Simulation summary

Formula; Space group; Theory; Result
Hg2GePbP4; I-4; PBEsol; "C44 40.30 GPa; ν_VRH 0.302; isotropic aggregate VP 3.924 km/s; isotropic aggregate VS 2.088 km/s; θD^el 239.6 K"
Fe8Co; I4/mmm; MEAM (force field); "C44 129.4 GPa; ν_VRH 0.303; isotropic aggregate VP 6.080 km/s; isotropic aggregate VS 3.234 km/s; θD^el 474.0 K"
RhCu3Ga3; P6_3/m; PET-MAD-S 1.6 (machine-learned potential); "C44 55.80 GPa; ν_VRH 0.341; isotropic aggregate VP 4.477 km/s; isotropic aggregate VS 2.199 km/s; θD^el 312.0 K"
Cd3Hg2S2Te3; R3m; Stillinger-Weber (force field); "C44 19.29 GPa; ν_VRH 0.312; isotropic aggregate VP 3.411 km/s; isotropic aggregate VS 1.783 km/s; θD^el 191.1 K"
V8Ni; I4/mmm; MACE-MPA-0 (machine-learned potential); "C44 42.92 GPa; ν_VRH 0.382; isotropic aggregate VP 6.276 km/s; isotropic aggregate VS 2.743 km/s; θD^el 391.4 K"
LiAg3Cl4; I-42m; MACE-MPA-0+D3(BJ) (machine-learned potential); "C44 1.73 GPa; ν_VRH 0.480; isotropic aggregate VP 2.928 km/s; isotropic aggregate VS 0.568 km/s; θD^el 66.19 K"
Fe2CoNi4; I4/mmm; MEAM (force field); "C44 91.02 GPa; ν_VRH 0.330; isotropic aggregate VP 5.787 km/s; isotropic aggregate VS 2.918 km/s; θD^el 434.9 K"
LaIrRhSb2; P4/nmm; SevenNet-l3i5 (machine-learned potential); "C44 4.28 GPa; ν_VRH 0.448"